* amorphous As2Se3, reaction As-As + HCl → As-Cl + H-As of one molecule with one As-As bond, at one 2.55 Å bond picked for a low transition state, with the attacked As bonded to 2 Se and 1 As, and the leaving As to 1 Se and 2 As at angles of 85° and 101° to the bond: rev-vdW-DF2 on r²SCAN+rVV10 geometries (remark: not checked against measurements; a learned potential made the glass) energy of the unreacted molecule adjacent to the bond vs. the isolated molecule and guest-free glass -0.49 eV
* amorphous Si-O-C network in which 9% of the atoms are C and none are H (model stoichiometry Si42C10O64), reaction Si-O + CH3OH → Si-OCH3 + H-O of one molecule with one Si-O bond, one bond chosen as representative, 1.66 Å long, coordination 3 O + 1 C at the attacked Si and 2 Si at the leaving O, angle at that O 129°: PBE0-D3(BJ) on r²SCAN+rVV10 geometries (remark: not checked against measurements; the glass is a bond-switching model) energy of the unreacted molecule adjacent to the bond vs. the isolated molecule and guest-free glass -0.59 eV